{"formula": "rock-salt MgO", "case": "uniaxial strain ∥ [110]: +0.8%", "xc": "r2SCAN meta-GGA", "lowest optical phonon frequency at Γ (imaginary shown as negative) [1/cm]": 386.6}
{"formula": "ZnWF6", "sg": "R-3", "xc": "r2SCAN meta-GGA", "lowest optical phonon frequency at Γ (imaginary shown as negative) [1/cm]": 119.5}
{"formula": "CaSe₃", "sg": "Pc, monoclinic", "case": "with the lattice vectors of BaSe₃", "xc": "r2SCAN meta-GGA", "remark": "doubtful: it relaxed to a cell whose proportions differ from the given one's by over 8%", "lowest optical phonon frequency at Γ (imaginary shown as negative) [1/cm]": 30.46}
{"formula": "Zr3C2P", "sg": "P63/mmc", "xc": "HSE06 hybrid DFT", "lowest optical phonon frequency at Γ (imaginary shown as negative) [1/cm]": 87.39}
{"formula": "Pd₂Cu₂InSn", "sg": "I4mm, tetragonal", "xc": "PET-OMAD-S (machine-learned potential)", "lowest optical phonon frequency at Γ (imaginary shown as negative) [1/cm]": 85.49}
{"formula": "In₃Al₂P₃N₂", "sg": "R3m, rhombohedral", "xc": "DFT (PBEsol)", "lowest optical phonon frequency at Γ (imaginary shown as negative) [1/cm]": 36.53}
{"formula": "MgAsO₃", "sg": "R3̄, rhombohedral", "xc": "SevenNet-0 (machine-learned potential)", "lowest optical phonon frequency at Γ (imaginary shown as negative) [1/cm]": -217.7}
{"formula": "InNbO4", "sg": "P2/c", "case": "at 8 GPa", "xc": "DFT (PBEsol)", "lowest optical phonon frequency at Γ (imaginary shown as negative) [1/cm]": 117.6}